First-principles data

With r2SCAN+rVV10, we obtain for Cs2Cu2Sb2Se5 [P-1, #2] a mean Bader charge (Cs) of 0.80 e, a mean Bader charge (Cu) of 0.37 e, a mean Bader charge (Sb) of 0.85 e and a mean Bader charge (Se) of -0.81 e. With r2SCAN meta-GGA, we obtain for pyrite-type PtP2 [Pa-3] a mean Bader charge (Pt) of -0.17 e and a mean Bader charge (P) of 0.09 e. With r2SCAN+U, we obtain for Cs2TlCrF6 [Fm-3m] a mean Bader charge (Cs) of 0.92 e, a mean Bader charge (Tl) of 0.89 e, a mean Bader charge (Cr) of 2.04 e and a mean Bader charge (F) of -0.79 e. Calculations on Li10ZnP4S16 [P1] with r2SCAN meta-GGA yield a mean Bader charge (Li) of 0.89 e, a mean Bader charge (Zn) of 0.97 e, a mean Bader charge (P) of 1.62 e and a mean Bader charge (S) of -1.02 e.